MoGeO4(010) surface (Cmmm), 10.1 Å slab by GGA-PBE (remark: not the ground state; doubtful) => net spin moment 0.26 Bohr magnetons per atom
Zn2Ti3O8 (R-3m), neutral O vacancy (4-fold site), 26-atom cell by GGA-PBEsol => calculated largest E_g near the Fermi energy 0.856 eV, calculated gap between the highest occupied and lowest unoccupied levels 0.856 eV
Sn2SiGeO8 (Immm) by rigid-ion Morse (force field) => Hill shear modulus 129.4 GPa, polycrystalline Young's modulus (Hill) 331.8 GPa, ω_max(Γ) of the simulation cell 939.5 1/cm, ΔH_mix relative to SnGeO4 (Cmmm) and SnSiO4 (Cmmm) 7.380 meV atom⁻¹, Voigt-Reuss-Hill Poisson ratio ν_VRH 0.282, polycrystalline longitudinal sound velocity 8.272 km s⁻¹
low quartz (silica), (0001)-oriented surface, 7.3 Å slab by DFT-LDA (remark: doubtful: it includes the strain energy of another functional's geometry) => surface energy per unit area 2.51 J m-2 [measured: SiO2 (quartz, P3121): mean surface energy = 0.78 J/m² (powder)]
In6Se5S (Cm) by PET-OMat-S+D3(BJ) (machine-learned potential) => Hill shear modulus 15.22 GPa, polycrystalline Young's modulus (Hill) 38.71 GPa, Voigt-Reuss-Hill Poisson ratio ν_VRH 0.272
LiSbTi2O6 (R3) by WC (remark: doubtful: it includes the strain energy of another functional's geometry) => E_form -2.48 eV/atom
beta-tin nitride by r²SCAN => calculated band gap 0.57 eV [measured: Sn3N4 (γ, spinel, Fd-3m): band gap = 1.55 eV]
ordered Sc0.5In0.5N, (11-20) surface slab, thickness ≈ 7 Å by r²SCAN => IP 4.73 eV
aluminum (Al), (001)-oriented surface, 16.1 Å slab by r²SCAN => vacuum work function 4.24 eV [measured: work function = 4.41 eV (fcc, (001) face)]
Fe2PCl (P4mm), atomically thin sheet, number of layers: 4 by rev-vdW-DF2 => cleaving energy 0.44 J m-2
CdZnW2O8 (P2), F substitutional on O (site 2 of 4), F doping level: 12.5% by TPSS => total magnetization of the cell 0.996 μB, maximum local spin moment 0.650 μB
BiRuO3 (R3c), Sn substitutional on Bi, 1 in every 6 substituted by GGA-PBE (remark: doubtful: it includes the strain energy of another functional's geometry) => ΔE_sub -0.30 eV
chalcopyrite copper gallium diselenide(110) surface, 5.9 Å slab by MS2 => IP 5.38 eV
PtCu (P-6m2) by PET-MAD-S 1.6 (machine-learned potential) => average volume per atom 13.7 Å3/atom
D022 vanadium trialuminide by GGA-PBEsol => N(E) within ~0.4 eV of E_F 0.286 states/eV per atom
WIrO4(100) surface (Cmmm), 13.1 Å slab by GGA-PBEsol => vacuum work function 5.67 eV